Si on Al's site near the interface of amorphous Al2O3 on amorphous InGaZn4O7, 2.0 Å into the amorphous Al2O3 from interface 1, at a site bonded to 4 O | TASK (remark: one site in one model; shallow levels aren't counted) | stable charge across the gap of amorphous InGaZn4O7 1 e
C_i near the a-HfO2/a-InGaZn4O7 interface, 0.4 Å past interface 2 into the amorphous HfO2, for q = +4 bound to 3 O, for q = +2 bound to 2 O + 1 Zn | TASK (remark: one site in one model; shallow levels aren't counted; its depth differs with its charge) | stable charge across the gap of amorphous InGaZn4O7 4 e